Q: What does PBEsol give for the La_Ba defect (12-fold site) in Ba4As in No. 166 (1 out of 28)?
A: The substitution energy E_sub is 1.20 eV.

Q: What does PBEsol give for the Nb_Ti defect in TiMnFe4 in No. 216 (1 out of 4)?
A: The substitution energy E_sub is 0.21 eV.

Q: What does vdW-DF-cx give for the Bi_Si defect (site 5 of 7) in Si11C in No. 25 (1 out of 44) (remark: doubtful: it includes the strain energy of another functional's geometry)?
A: The substitution energy E_sub is 1.59 eV.

Q: What does PET-OMat-S (machine-learned potential) give for the S_N defect (6-fold site) in Ba2VN3 in No. 63 (1 out of 18)?
A: The substitution energy E_sub is 0.16 eV.

Q: What does SOGGA11 give for the Bi_Mo defect (next to 2 S and 4 Te) in TiMo3S2Te6 in No. 6 (1 out of 6) (remark: doubtful: it includes the strain energy of another functional's geometry)?
A: The substitution energy E_sub is 3.54 eV.

Q: What does r²SCAN give for Ir substituting for Bi in rhombohedral Bi2Se3 in R-3m (1 in 14) (remark: doubtful: it includes the strain energy of another functional's geometry)?
A: The substitution energy E_sub is 1.11 eV.

Task: estimate the r2SCAN+SOC result for the Li_Ga defect (10-fold site) in BaZn2Ga6 in No. 123 (1 out of 24) (remark: doubtful: it includes the strain energy of another functional's geometry).
Answer: substitution energy E_sub -0.94 eV

Task: estimate the r²SCAN result for Al substituting for Cu in H2CuSe2O6 in P21/c (1 in 4) (remark: not the ground state).
Answer: substitution energy E_sub -5.06 eV

Task: estimate the r²SCAN result for the Cd_Ir defect in NbIr in No. 123 (1 out of 16).
Answer: substitution energy E_sub 1.52 eV

Task: estimate the AM05 result for the Sn_Al defect in ScW2Al4 in No. 139 (1 out of 16) (remark: doubtful: it includes the strain energy of another functional's geometry).
Answer: substitution energy E_sub 0.90 eV

Task: estimate the r2SCAN+rVV10 result for the Al_Pt defect (site 3 of 3) in Pt5Au in No. 123 (1 out of 20).
Answer: substitution energy E_sub -2.90 eV

Q: What does r²SCAN give for Sb substituting for Se in Zn3Se2Te in Imm2 (1 in 10)?
A: The substitution energy E_sub is 2.50 eV.

Q: What does r²SCAN give for the Zn_Tl defect in PdAgTl2Cl6 in No. 225 (1 out of 8)?
A: The substitution energy E_sub is 3.12 eV.

Task: estimate the r²SCAN result for the Ru_Ir defect in Ti4MnIr in No. 123 (1 out of 4).
Answer: substitution energy E_sub 0.51 eV

Task: estimate the HSE06 result for the P_S defect (site 3 of 4) in Pb7SnS8 in No. 123 (1 out of 16) (remark: doubtful).
Answer: substitution energy E_sub 1.99 eV

Task: estimate the PET-OMAD-S (machine-learned potential) result for the Cd_Pd defect (10-fold site) in Pd3S in No. 63 (1 out of 24).
Answer: substitution energy E_sub 0.20 eV

Q: What does PBEsol give for K substituting for Rb in Rb2NaHoF6 in Fm-3m (1 in 6) (remark: doubtful: the run may have ended in a false, metastable or unconverged electronic or spin state)?
A: The substitution energy E_sub is 0.45 eV.

Task: estimate the LDA result for the Ga_Ge defect in chalcopyrite zinc germanium diarsenide (1 out of 10) (remark: doubtful: it includes the strain energy of another functional's geometry).
Answer: substitution energy E_sub -0.30 eV

Q: What does PET-OMAD-S (machine-learned potential) give for Bi substituting for Ge (next to 6 Hf and 3 Pd) in HfPdGe in P31m (1 in 9)?
A: The substitution energy E_sub is 2.11 eV.

Q: What does HSE06 give for vanadium incorporated on the zirconium sublattice in ZrPdAg in No. 129 (1 out of 8) (remark: doubtful: it includes the strain energy of another functional's geometry)?
A: The substitution energy E_sub is 1.16 eV.

Q: What does r²SCAN give for Zn substituting for Ti in NiAs-type TiSe in P63/mmc (1 in 18)?
A: The substitution energy E_sub is 2.10 eV.

Task: estimate the r2SCAN+SOC result for the Ca_Sr defect in SrMgPdZn in No. 160 (1 out of 13) (remark: doubtful: it includes the strain energy of another functional's geometry).
Answer: substitution energy E_sub 0.07 eV

Q: What does rVV10 give for the Ge_Ga defect (site 2 of 2) in ordered In0.5Ga0.5Se in No. 25 (1 out of 8)?
A: The substitution energy E_sub is 1.23 eV.

Q: What does HSE06 give for the Te_As defect (next to 1 Al and 3 Ga) in ordered Ga0.5Al0.5As0.25Sb0.75 in No. 6 (1 out of 4) (remark: doubtful: it includes the strain energy of another functional's geometry)?
A: The substitution energy E_sub is 0.95 eV.

Task: estimate the MACE-MPA-0 (machine-learned potential) result for Na substituting for Mg in MgMoN2 in P63/mmc (1 in 8).
Answer: substitution energy E_sub 1.76 eV

Q: What does HSE06 give for the Zn_Au defect in L12 Au3Cu (1 out of 24) (remark: doubtful: it includes the strain energy of another functional's geometry)?
A: The substitution energy E_sub is -0.46 eV.

Task: estimate the HSE06 result for the Ni_Fe defect in W2FeB2 in No. 127 (1 out of 6) (remark: doubtful: the cell isn't fully relaxed).
Answer: substitution energy E_sub -0.30 eV

Q: What does SevenNet-0 (machine-learned potential) give for the Li_Si defect in Ir3Si in No. 140 (1 out of 8)?
A: The substitution energy E_sub is 0.80 eV.

Q: What does rev-vdW-DF2 give for Sb substituting for V (12-fold site) in V5S4 in I4/m (1 in 15) (remark: doubtful: it includes the strain energy of another functional's geometry)?
A: The substitution energy E_sub is 4.91 eV.

Q: What does PBEsol give for the Sc_La defect in double perovskite lanthanum zinc titanate (1 out of 8)?
A: The substitution energy E_sub is 1.07 eV.

Task: estimate the HSE06 result for the Zr_Hf defect (site 1 of 3) in Hf5C4N in No. 12 (1 out of 15).
Answer: substitution energy E_sub 0.07 eV

Task: estimate the r2SCAN+SOC result for Ta substituting for Nb in NbMoRuC in P-6m2 (1 in 8) (remark: doubtful: it includes the strain energy of another functional's geometry).
Answer: substitution energy E_sub -0.15 eV